First-principles data

According to r²SCAN+U, FeLi₂F₅ (space group C2/c, No. 15) has an E_f of -2.91 eV/atom. According to r²SCAN+rVV10, Pd₃CeCs₂S₆ (space group Fmmm, No. 69) has an E_f of -1.21 eV/atom. At the r²SCAN level, AlCoZr (space group Pnma, No. 62) shows an E_f of -0.48 eV/atom. At the r²SCAN level, Ga₃PtSc₄ (space group P4/mmm, No. 123) shows an E_f of -0.81 eV/atom. At the r²SCAN level, Pt₄FeMo (space group C2/m, No. 12) shows an E_f of -0.31 eV/atom. According to r²SCAN, SnGa₂Pd (space group P2₁/m, No. 11) has an E_f of -0.20 eV/atom. At the r²SCAN level, Yb(SeO3)Cl (space group Pnma) shows an E_f of -2.02 eV/atom. At the r²SCAN+rVV10 level, BaZn2Sb2 (space group Pnma) shows an E_f of -0.67 eV/atom. At the r²SCAN level, SnPbSr₂Li₄ (space group Pmm2, No. 25) shows an E_f of -0.54 eV/atom. According to r²SCAN, Ga₂RuMg₈ (space group C2/m, No. 12) has an E_f of -0.08 eV/atom. At the r²SCAN level, Y2Ru (space group P-62m) shows an E_f of -0.27 eV/atom. According to r²SCAN, Ca2Cu7Zn (space group P-4m2) has an E_f of -0.04 eV/atom.